Within r²SCAN, Y2PtAgAl4 (Amm2) is found to have a second-order elastic constant C11 of 154 GPa, a second-order elastic constant C12 of 90.9 GPa, a second-order elastic constant C13 of 40.3 GPa, a second-order elastic constant C22 of 195 GPa, a second-order elastic constant C23 of 63.9 GPa and a second-order elastic constant C33 of 182 GPa. Zr₃Co₃Ge₃H₂ (P6̄2m) was studied in r²SCAN, where its shortest Co–H bond length equals 1.81 Å, its shortest Zr–H bond length equals 2.08 Å and its shortest Co–Ge bond length equals 2.50 Å. Y₅Se₇ (C2/m) was studied in r2SCAN+rVV10, where its heat of formation equals -2.18 eV/atom. La4PdZn3 (P4/mmm) was studied in r²SCAN, where its plasma frequency ω_p equals 3.51 eV, its Fermi velocity v_F (rms) equals 3.73 ×10⁵ m/s, its interconnect figure of merit ρλ equals 16.8 ×10⁻¹⁶ Ω m², its ω_p,min equals 2.62 eV, its maximum plasma frequency equals 3.87 eV and its resistivity–mean free path product along the best axis equals 14.1 ×10⁻¹⁶ Ω m². Within r²SCAN, Zr5Re24 (I-43m) is found to have a N(E_F) with SOC of 0.75 per eV per atom. YScZn₂Sn₂ (P6₃/mmc) was studied in r²SCAN, where its average volume per atom equals 21.9 Å³ per atom. Cs₂TlZn₂F₇ (I4/mmm) was studied in r²SCAN, where its shortest Zn–F bond length equals 1.99 Å, its shortest Tl–F bond length equals 2.92 Å and its shortest Cs–F bond length equals 2.98 Å. Within r²SCAN, Ba₇Nb₄MoO₂₀ (P3m1) is found to have a shortest Mo–O bond length of 1.77 Å, a shortest Nb–O bond length of 1.84 Å and a shortest Ba–O bond length of 2.63 Å. Within r²SCAN, ErMoB4 (Pbam) is found to have an EFG V_zz (Mo) of -3.05 ×10²¹ V/m², an EFG asymmetry parameter η at the Mo site of 0.41, a magnitude of C_Q(Mo) of 1.62 MHz and a highest-frequency Mo NQR line of 0.471 MHz. Within r2SCAN+U, K₂AgFeF₆ (R3̄) is found to have an energy separation to the next valence band of the same spin of 0.18 eV. CdIn₂F₄ (I4/mmm) was studied in HSE, where its computed minimum direct energy gap equals 1.97 eV and its computed electronic band gap E_g with SOC included equals 1.15 eV. UCl₃·6H₂O (P2/c) was studied in HSE, where its computed electronic band gap equals 2.81 eV.